PBE0-D3(BJ)//ωB97X-D3(BJ) run on intermediate minimum on the potential energy surface for the gas-phase ligand exchange Rh(CH2CHCH2)(CO)2 + BH3 → RhH(CO)2 + BH2CH2CHCH2, singlet, with both the old and the new bonds (remark: not checked against measurements) finished: ΔH_298 with respect to the isolated reactants = -94.1 kJ mol⁻¹
ωB97M-V//ωB97X-D3(BJ) run on reactant complex of the gas-phase reaction Al(CH3CH(CH3)O)(CH3)2 + Si(OOH)(OSiH3)3 → Al(OOSi(OSiH3)3)(CH3CH(CH3)O)(CH3) + CH4, singlet; second reactant: a molecular model of a hydroperoxide; surface modeled: silica (remark: not checked against measurements) finished: ΔH_298 with respect to the isolated reactants = -96.5 kJ mol⁻¹
PW6B95-D3(BJ)//ωB97X-D3(BJ) run on entrance-channel complex of HfI4(g) + SiH3OSiOSiH3(g) → Hf(SiI(OSiH3)2)I3(g), singlet; second reactant: a molecular model of a twofold Si, which is a silylene; surface modeled: silica (remark: not checked against measurements) finished: ΔH_298 with respect to the isolated reactants = -79.1 kJ mol⁻¹
r²SCAN-D4//ωB97X-D3(BJ) run on intermediate of the gas-phase ligand exchange Mo(CH2CHCH2)Cp(CO)2 + AlH3 → MoH(CH2CHCH2)(CO)2 + AlH2Cp, singlet, with both the old and the new bonds (remark: not checked against measurements) finished: ΔH_298 with respect to the isolated reactants = -42.8 kJ mol⁻¹
PBE0-D3(BJ)//ωB97X-D3(BJ) run on reactant complex of the gas-phase ligand exchange Cu(Me-amd) + Si2H6 → CuH + CH3NC(CH3)N(CH3)SiH2SiH3, singlet; Me-amd: N,N'-dimethylacetamidinate (remark: not checked against measurements) finished: ΔH_298 with respect to the isolated reactants = -111.9 kJ mol⁻¹
PW6B95-D3(BJ)//ωB97X-D3(BJ) run on product complex of the gas-phase protolysis Hf(N(CH3)2)4 + HCl → Hf(N(CH3)2)3Cl + HN(CH3)2, singlet (remark: not checked against measurements) finished: ΔH_298 with respect to the isolated reactants = -182.4 kJ mol⁻¹
PBE0-D3(BJ)//ωB97X-D3(BJ) run on intermediate minimum on the potential energy surface for the gas-phase ligand exchange BF3 + AlCl3 → BClF2 + AlCl2F, singlet, with both the old and the new bonds (remark: not checked against measurements) finished: ΔH_298 with respect to the isolated reactants = -37.7 kJ mol⁻¹
r²SCAN-D4//ωB97X-D3(BJ) run on complex of WH(O)Cl3 with Al(CH3)2Cl formed when WOCl4 and AlH(CH3)2 exchange ligands in the gas phase, singlet (remark: not checked against measurements) finished: ΔH_298 with respect to the isolated reactants = -152.2 kJ mol⁻¹
r²SCAN-D4//ωB97X-D3(BJ) run on the product complex of the gas-phase oxygen transfer WO2Cl2 + CO → WOCl2 + CO2, singlet (remark: not checked against measurements; strong spin-orbit coupling is left out) finished: ΔH_298 with respect to the isolated reactants = 42.6 kJ mol⁻¹
PW6B95-D3(BJ)//ωB97X-D3(BJ) run on the reactant complex of the gas-phase abstraction Al(CH3)2Cl + H → Al(CH2)(CH3)Cl + H2, doublet (remark: not checked against measurements) finished: ΔH_298 with respect to the isolated reactants = -38.1 kJ mol⁻¹
PW6B95-D3(BJ)//ωB97X-D3(BJ) run on product complex (PC) for the abstraction PtF6(g) + CH3(g) → PtF5(g) + CH3F(g), doublet (remark: not checked against measurements; strong spin-orbit coupling is left out) finished: ΔH_298 with respect to the isolated reactants = -386.3 kJ mol⁻¹
r²SCAN-D4//ωB97X-D3(BJ) run on pre-reactive complex for the protonolysis reaction MoO2Br2 + HCOOH → MoO2(HCOO)Br + HBr in the gas phase, singlet (remark: not checked against measurements) finished: ΔH_298 with respect to the isolated reactants = -47.0 kJ mol⁻¹
PW6B95-D3(BJ)//ωB97X-D3(BJ) run on complex of NbBr4I with AlBrI2 formed when NbBr5 and AlI3 exchange ligands in the gas phase, singlet (remark: not checked against measurements) finished: ΔH_298 with respect to the isolated reactants = -103.4 kJ mol⁻¹
PBE0-D3(BJ)//ωB97X-D3(BJ) run on intermediate minimum on the potential energy surface for the gas-phase ligand exchange TaBr5 + AlI3 → TaBr4I + AlBrI2, singlet, with both the old and the new bonds (remark: not checked against measurements) finished: ΔH_298 with respect to the isolated reactants = -90.5 kJ mol⁻¹
r²SCAN-D4//ωB97X-D3(BJ) run on product complex for CH3CH2SH + Si(OCH3)(OSiH3)3 → CH3OH + Si(OSiH3)3(SCH2CH3) in the gas phase, singlet; second reactant: a molecular model of a methoxy group; surface modeled: silica (remark: not checked against measurements) finished: ΔH_298 with respect to the isolated reactants = 27.4 kJ mol⁻¹
ωB97M-V//ωB97X-D3(BJ) (ωB97X-V for some structures) run on intermediate in the gas-phase formation of RuH2(C6H6) from Ru(C6H6) and H2 via oxidative addition, triplet, with both the old and the new bonds (remark: not checked against measurements) finished: ΔH_298 with respect to the isolated reactants = -75.7 kJ mol⁻¹
PW6B95-D3(BJ)//ωB97X-D3(BJ) run on reactant complex of the gas-phase ligand exchange Mo(CH2CHCH2)Cp(CO)2 + AlCl3 → MoCpCl(CO)2 + Al(CH2CHCH2)Cl2, singlet (remark: not checked against measurements) finished: ΔH_298 with respect to the isolated reactants = -100.3 kJ mol⁻¹
PW6B95-D3(BJ)//ωB97X-D3(BJ) run on product complex for the gas-phase silylation reaction ZrF4 + Si2H6 → Zr(SiH3)F3 + SiH3F, singlet (remark: not checked against measurements) finished: ΔH_298 with respect to the isolated reactants = 59.0 kJ mol⁻¹
PBE0-D3(BJ)//ωB97X-D3(BJ) run on an intermediate of the gas-phase ligand exchange HfF4 + TiCl4 → HfClF3 + TiCl3F, singlet, with both the old and the new bonds (remark: not checked against measurements) finished: ΔH_298 with respect to the isolated reactants = -38.7 kJ mol⁻¹
PBE0-D3(BJ)//ωB97X-D3(BJ) run on intermediate minimum on the potential energy surface for the gas-phase ligand exchange Rh(CH2CHCH2)(CO)2 + AlCl3 → RhCl(CO)2 + Al(CH2CHCH2)Cl2, singlet, with both the old and the new bonds (remark: not checked against measurements) finished: ΔH_298 with respect to the isolated reactants = -67.0 kJ mol⁻¹
PW6B95-D3(BJ)//ωB97X-D3(BJ) run on entrance-channel complex of the gas-phase SiH3N(CH3)2 + Al(CH3)2Cl → SiH2ClN(CH3)2 + AlH(CH3)2 exchange reaction, singlet (remark: not checked against measurements) finished: ΔH_298 with respect to the isolated reactants = -108.8 kJ mol⁻¹
PBE0-D3(BJ)//ωB97X-D3(BJ) run on intermediate of the gas-phase reaction MoOF4 + HOSiH2OSiH2OH → MoO(OSiH2OSiH2OH)F3 + HF, singlet, whose only reacting bonds are the old H-O and the new H-F, off the path; path: proton relay through the neighboring OH; second reactant: a molecular model of a pair of neighbouring silanols; surface modeled: silica (remark: not checked against measurements) finished: ΔH_298 with respect to the isolated reactants = -83.7 kJ mol⁻¹
PBE0-D3(BJ)//ωB97X-D3(BJ) run on an intermediate of the gas-phase ligand exchange IrF6 + SiH(CH3)3 → IrHF5 + SiF(CH3)3, quartet, whose only reacting bonds are the old Ir-F and the new Si-F (remark: not checked against measurements; strong spin-orbit coupling is left out) finished: ΔH_298 with respect to the isolated reactants = -73.3 kJ mol⁻¹
ωB97M-V//ωB97X-D3(BJ) run on complex of W(C2H5)F5 with Al(C2H5)2F formed when WF6 and Al(C2H5)3 exchange ligands in the gas phase, singlet (remark: not checked against measurements) finished: ΔH_298 with respect to the isolated reactants = -140.4 kJ mol⁻¹